Computed values

Langmuir–Hinshelwood step H* + Rh(CH3CH(CH2)CH3)(CO)2* → CH3CH(CH3)CH3* + Rh(CO)2* on RhAl(110) (Al/Rh-terminated) by RPBE//rev-vdW-DF2 => activation barrier from the separately adsorbed reactants 0.47 eV
step in which adsorbed C2H2 and adsorbed O react to give adsorbed CHC and adsorbed OH on Rh(111) by optB88-vdW//rev-vdW-DF2 (remark: the same calculation in rev-vdW-DF2 missed its lab check) => activation barrier from the separately adsorbed reactants 1.84 eV